Q: What does CCSD(T)//ωB97X-D3(BJ) give for gaseous Mo(NH2)4 (name: tetraamidomolybdenum) (remark: not checked against measurements)?
A: The vertical ionization energy is 5.96 eV and the adiabatic ionization energy is 5.88 eV.

Q: What does r2SCAN-D4//ωB97X-D3(BJ) give for gaseous TaF(NH2) (name: amidofluorotantalum) (remark: not checked against measurements; a ground state's spin is unsure)?
A: The vertical ionization energy is 7.33 eV, the adiabatic ionization energy is 7.13 eV, the vertical electron affinity is 0.45 eV, the adiabatic electron affinity is 0.50 eV and the anion vertical detachment energy is 0.78 eV.

Task: estimate the CCSD(T)//ωB97X-D3(BJ) result for gaseous Ni(allyl) (name: (allyl)nickel) (remark: not checked against measurements).
Answer: vertical ionization energy 6.78 eV, adiabatic ionization energy 6.39 eV, vertical electron affinity 0.71 eV, adiabatic electron affinity 0.70 eV and anion vertical detachment energy 0.80 eV

Task: estimate the r2SCAN-D4//ωB97X-D3(BJ) result for gaseous GeHF2 (name: difluorogermyl radical) (remark: not checked against measurements).
Answer: vertical ionization energy 10.24 eV, adiabatic ionization energy 9.09 eV, vertical electron affinity 1.82 eV, adiabatic electron affinity 2.50 eV and anion vertical detachment energy 2.92 eV

Q: What does PBE0-D3(BJ)//ωB97X-D3(BJ) give for gaseous Mg(vinyl)2 (name: divinylmagnesium) (remark: not checked against measurements)?
A: The vertical ionization energy is 8.58 eV, the adiabatic ionization energy is 8.27 eV, the adiabatic electron affinity is 0.38 eV and the anion vertical detachment energy is 0.91 eV.

Q: What does ωB97M-V//ωB97X-D3(BJ) give for gaseous Ir(OMe)3 (name: trimethoxoiridium) (remark: not checked against measurements)?
A: The vertical ionization energy is 8.08 eV, the adiabatic ionization energy is 7.79 eV, the vertical electron affinity is 0.26 eV, the adiabatic electron affinity is 1.35 eV and the anion vertical detachment energy is 2.21 eV.

Task: estimate the B2GP-PLYP-D3(BJ)//ωB97X-D3(BJ) result for gaseous GaHBr2 (name: dibromohydridogallium).
Answer: vertical ionization energy 10.59 eV

Q: What does r2SCAN-D4//ωB97X-D3(BJ) give for gaseous HfF2(OH)2 (name: difluorodihydroxohafnium) (remark: not checked against measurements)?
A: The vertical ionization energy is 11.44 eV and the adiabatic ionization energy is 11.05 eV.

Q: What does r2SCAN-D4//ωB97X-D3(BJ) give for gaseous RuCp(CO)2 (name: dicarbonyl(cyclopentadienyl)ruthenium) (remark: not checked against measurements)?
A: The vertical ionization energy is 7.28 eV, the adiabatic ionization energy is 7.06 eV, the vertical electron affinity is 1.33 eV, the adiabatic electron affinity is 1.86 eV and the anion vertical detachment energy is 2.29 eV.

Task: estimate the PBE0-D3(BJ)//ωB97X-D3(BJ) result for gaseous Au(OH) (name: hydroxogold) (remark: not checked against measurements).
Answer: vertical ionization energy 9.82 eV, adiabatic ionization energy 9.81 eV, vertical electron affinity 1.53 eV, adiabatic electron affinity 1.63 eV and anion vertical detachment energy 1.84 eV

Task: estimate the ωB97M-V//ωB97X-D3(BJ) result for gaseous GaH2I (name: dihydridoiodogallium).
Answer: vertical ionization energy 9.54 eV

Q: What does PBE0-D3(BJ)//ωB97X-D3(BJ) give for gaseous NiBr (name: nickel monobromide) (remark: not checked against measurements)?
A: The vertical ionization energy is 8.84 eV.

Task: estimate the ωB97M-V//ωB97X-D3(BJ) result for gaseous SeH(SiMe3) (name: hydrido(trimethylsilyl)selenium) (remark: not checked against measurements).
Answer: vertical ionization energy 8.77 eV and adiabatic ionization energy 8.48 eV

Task: estimate the ωB97M-V//ωB97X-D3(BJ) result for gaseous GaEt2 (name: diethylgallium) (remark: not checked against measurements).
Answer: vertical ionization energy 6.78 eV, adiabatic ionization energy 5.76 eV, vertical electron affinity 0.65 eV, adiabatic electron affinity 1.06 eV and anion vertical detachment energy 1.31 eV

Task: estimate the ωB97M-V//ωB97X-D3(BJ) result for gaseous BCl3(NMe3) (name: trichloro(trimethylamine)boron) (remark: not checked against measurements).
Answer: vertical ionization energy 10.14 eV and adiabatic ionization energy (the cation is in loosely held pieces) 8.80 eV

Task: estimate the CCSD(T)//ωB97X-D3(BJ) result for gaseous ZnCl2(NH3) (name: amminedichlorozinc) (remark: not checked against measurements).
Answer: vertical ionization energy 10.77 eV, adiabatic ionization energy 10.00 eV, vertical electron affinity 0.31 eV, adiabatic electron affinity 0.44 eV and anion vertical detachment energy 1.75 eV

Q: What does PBE0-D3(BJ)//ωB97X-D3(BJ) give for gaseous AlH2(NEtMe2) (name: (ethyldimethylamine)dihydridoaluminium) (remark: not checked against measurements)?
A: The vertical ionization energy is 6.07 eV, the adiabatic ionization energy is 5.13 eV, the adiabatic electron affinity is 0.21 eV and the anion vertical detachment energy is 0.68 eV.

Q: What does r2SCAN-D4//ωB97X-D3(BJ) give for gaseous SiF3(Me-amd) (name: (N,N'-dimethylacetamidinato)trifluorosilane) (remark: not checked against measurements)?
A: The vertical ionization energy is 8.60 eV and the adiabatic ionization energy is 8.24 eV.

Task: estimate the ωB97M-V//ωB97X-D3(BJ) result for gaseous MgEt(NH2) (name: amido(ethyl)magnesium) (remark: not checked against measurements).
Answer: vertical ionization energy 8.64 eV, adiabatic ionization energy 8.10 eV, adiabatic electron affinity 0.04 eV and anion vertical detachment energy 0.49 eV

Q: What does ωB97M-V//ωB97X-D3(BJ) give for gaseous Si(NHtBu) (name: (tert-butylamido)silicon) (remark: not checked against measurements)?
A: The vertical ionization energy is 6.22 eV and the adiabatic ionization energy is 6.05 eV.

Q: What does PBE0-D3(BJ)//ωB97X-D3(BJ) give for gaseous PH2 (name: phosphorus dihydride) (remark: not checked against measurements)?
A: The vertical ionization energy is 9.99 eV, the adiabatic ionization energy is 9.99 eV, the vertical electron affinity is 1.12 eV, the adiabatic electron affinity is 1.14 eV and the anion vertical detachment energy is 1.13 eV.

Q: What does r2SCAN-D4//ωB97X-D3(BJ) give for gaseous AsCl2(NEt2) (name: dichloro(diethylamino)arsine) (remark: not checked against measurements)?
A: The vertical ionization energy is 8.58 eV, the adiabatic electron affinity is 1.43 eV and the anion vertical detachment energy is 2.89 eV.

Q: What does PBE0-D3(BJ)//ωB97X-D3(BJ) give for gaseous BiCl3 (name: bismuth trichloride) (remark: not checked against measurements)?
A: The vertical ionization energy is 10.65 eV, the adiabatic ionization energy is 10.36 eV, the vertical electron affinity is 1.50 eV, the adiabatic electron affinity is 2.31 eV and the anion vertical detachment energy is 3.79 eV.

Task: estimate the B2GP-PLYP-D3(BJ)//ωB97X-D3(BJ) result for gaseous Mo(NtBu)2Cl (name: bis(tert-butylimido)chloromolybdenum) (remark: not checked against measurements; spin-contaminated).
Answer: vertical ionization energy 7.39 eV, adiabatic ionization energy 6.83 eV, vertical electron affinity 1.48 eV, adiabatic electron affinity 1.68 eV and anion vertical detachment energy 1.91 eV

Task: estimate the ωB97M-V//ωB97X-D3(BJ) result for gaseous AlCl2(OH) (name: dichloro(hydroxo)aluminium) (remark: not checked against measurements).
Answer: vertical ionization energy 11.90 eV, adiabatic ionization energy 11.20 eV, adiabatic electron affinity 0.80 eV and anion vertical detachment energy 2.08 eV

Task: estimate the ωB97M-V//ωB97X-D3(BJ) result for gaseous SeH(OEt) (name: ethoxohydridoselenium) (remark: not checked against measurements).
Answer: vertical ionization energy 9.10 eV and adiabatic electron affinity 0.57 eV

Q: What does r2SCAN-D4//ωB97X-D3(BJ) give for gaseous ZrCl3(OCH2CF3) (name: trichloro(2,2,2-trifluoroethoxo)zirconium) (remark: not checked against measurements)?
A: The vertical ionization energy is 10.74 eV, the adiabatic ionization energy (the cation is rearranged) is 10.33 eV, the vertical electron affinity is 0.43 eV, the adiabatic electron affinity is 1.26 eV and the anion vertical detachment energy is 2.19 eV.

Q: What does ωB97M-V//ωB97X-D3(BJ) give for gaseous c-C4H8 (name: cyclobutane)?
A: The vertical ionization energy is 10.86 eV and the adiabatic ionization energy is 9.59 eV.

Task: estimate the ωB97M-V//ωB97X-D3(BJ) result for gaseous GaCl2(NC4H8) (name: dichloro(pyrrolidino)gallium).
Answer: vertical ionization energy 8.67 eV

Q: What does ωB97M-V//ωB97X-D3(BJ) give for gaseous [CuI]2 (name: copper monoiodide dimer)?
A: The vertical ionization energy is 8.88 eV.

Task: estimate the B2GP-PLYP-D3(BJ)//ωB97X-D3(BJ) result for gaseous CoH2Cl (name: chlorodihydridocobalt) (remark: not checked against measurements; the double hybrid and the other functionals disagree; a ground state's spin is unsure; a species has a lower, rearranged form).
Answer: vertical ionization energy 10.28 eV

Q: What does ωB97M-V//ωB97X-D3(BJ) give for gaseous CH2FCHF (name: 1,2-difluoroethyl radical) (remark: not checked against measurements)?
A: The vertical ionization energy is 9.41 eV, the vertical electron affinity is 0.28 eV, the adiabatic electron affinity (the anion is in loosely held pieces) is 2.10 eV and the anion vertical detachment energy (the anion is in loosely held pieces) is 4.16 eV.